When a (110) slab of HgCdTe2 (Pmn2_1, no. 31) (HgCdTe2-terminated, with HgCdTe2 beneath, from the bulk band edges) is calculated with r²SCAN+rVV10, the VBM depth below vacuum is 5.25 eV.
We ran r2SCAN meta-GGA on a (100) slab of HgZnS2 (Pmc2_1, no. 26) (ZnS-terminated, with HgS beneath, from the bulk band edges) and found that its VBM depth below vacuum is 5.98 eV.